First-principles data

## rhombohedral Pb2AsS (R-3m)
r2SCAN+rVV10 results
plasma frequency along a: 5.23 eV
plasma frequency along b: 5.23 eV
plasma frequency along c: 4.90 eV
highest plasma frequency of any direction: 5.23 eV

## tetragonal Ag3CdIn4 (I4/mmm)
r2SCAN+rVV10 results
plasma frequency along a: 9.19 eV
plasma frequency along b: 9.19 eV
plasma frequency along c: 8.55 eV
highest plasma frequency of any direction: 9.19 eV

## rhombohedral ordered ZnGa0.5Al0.5 (R-3m)
r2SCAN+rVV10 results
plasma frequency along a: 9.43 eV
plasma frequency along b: 9.43 eV
plasma frequency along c: 9.90 eV
highest plasma frequency of any direction: 9.90 eV

## KMg2Bi2 (I4/mmm)
r2SCAN+rVV10 results
plasma frequency along a: 2.13 eV
plasma frequency along b: 2.13 eV
plasma frequency along c: 4.04 eV
highest plasma frequency of any direction: 4.04 eV

## cubic Hg2Ge2O7 (Fd-3m)
r2SCAN+rVV10 results
plasma frequency along a: 1.06 eV
plasma frequency along b: 1.06 eV
plasma frequency along c: 1.06 eV
highest plasma frequency of any direction: 1.06 eV

## CuTe (Fm-3m)
r2SCAN+rVV10 results
plasma frequency along a: 7.81 eV
plasma frequency along b: 7.81 eV
plasma frequency along c: 7.81 eV
highest plasma frequency of any direction: 7.81 eV

## monoclinic Sb3O5F4 (C2/c)
r2SCAN+rVV10 results
plasma frequency along a: 2.38 eV
plasma frequency along b: 2.60 eV
plasma frequency along c: 1.66 eV
highest plasma frequency of any direction: 2.60 eV

## monoclinic HfTe3 (P21/m)
r2SCAN+rVV10 results
plasma frequency along a: 5.77 eV
plasma frequency along b: 2.30 eV
plasma frequency along c: 1.12 eV
highest plasma frequency of any direction: 5.77 eV

## cubic SbTe3 (Im-3m)
r2SCAN+rVV10 results
plasma frequency along a: 9.39 eV
plasma frequency along b: 9.39 eV
plasma frequency along c: 9.39 eV
highest plasma frequency of any direction: 9.39 eV

## rhombohedral LiMo2O6 (R3)
r2SCAN+rVV10 results
plasma frequency along a: 3.93 eV
plasma frequency along b: 3.93 eV
plasma frequency along c: 4.32 eV
highest plasma frequency of any direction: 4.32 eV

## monoclinic Sc3Se4 (C2/m)
r2SCAN+rVV10 results
plasma frequency along a: 2.83 eV
plasma frequency along b: 3.44 eV
plasma frequency along c: 2.96 eV
highest plasma frequency of any direction: 3.44 eV

## NaTiS2 (P63/mmc)
r2SCAN results
plasma frequency along a: 2.07 eV
plasma frequency along b: 2.07 eV
plasma frequency along c: 0.06 eV

## rhombohedral Sn6Bi3Sb (R3m)
r2SCAN+rVV10 results
plasma frequency along a: 6.98 eV
plasma frequency along b: 6.98 eV
plasma frequency along c: 7.29 eV
highest plasma frequency of any direction: 7.29 eV

## trigonal AuHgCd (P3m1)
r2SCAN+rVV10 results
plasma frequency along a: 7.56 eV
plasma frequency along b: 7.56 eV
plasma frequency along c: 8.60 eV
highest plasma frequency of any direction: 8.60 eV

## tetragonal Ba4Pd (I4/mmm)
r2SCAN+rVV10 results
plasma frequency along a: 1.83 eV
plasma frequency along b: 1.83 eV
plasma frequency along c: 2.37 eV
highest plasma frequency of any direction: 2.37 eV

## GaSn2Ge2 (I-4)
r2SCAN+rVV10 results
plasma frequency along a: 4.05 eV
plasma frequency along b: 4.05 eV
plasma frequency along c: 4.31 eV
highest plasma frequency of any direction: 4.31 eV